Simulation summary

crystal, system, method, remark, quadrupole coupling C_Q of ⁷¹Ga [MHz]
amorphous ternary oxide containing gallium and zinc in a mole ratio of 5 to 1, "Ga atom (bonded to 4 O; to 5 O without the defect; 3.63 Å from the defect) at an O vacancy holding one H (charge +1; as H on metal; the missing O was bonded to 3 Ga and 1 Zn; nearest metals Ga at 1.7 Å, Ga at 2.1 Å, Ga at 2.3 Å, Zn at 2.8 Å and Ga at 3.5 Å)", HSE06 on r2SCAN geometries, such values missed their lab check; a learned potential made the glass, -24.7
Ga₂O₃ with an amorphous structure, "Ga atom (bonded to 5 O at 1.89 to 2.16 Å) (the lower in coupling of 2 such), quenched, defect-free, sample ID 6", LAK on r2SCAN geometries, such values missed their lab check; a learned potential made the glass, -17.8